{"formula": "O-site vacancy in 1:5 In:Zn amorphous oxide (cation atomic ratio)", "case": "electron chemical potential at the CBM, ½O2 as the reservoir", "xc": "HISS", "remark": "a learned potential made the glass; not checked against measurements", "standard deviation over samples of the lowest formation energy plus long-range migration barrier (charge +2) [eV]": 0.29}
{"formula": "missing oxygen atom in a low-density amorphous InGaZnO4 network of 4.75 g/cm³", "case": "electron chemical potential at the CBM, ½O2 as the reservoir", "xc": "DD-PBE0", "remark": "a learned potential made the glass; not checked against measurements", "standard deviation over samples of the lowest formation energy plus long-range migration barrier (charge +2) [eV]": 0.20}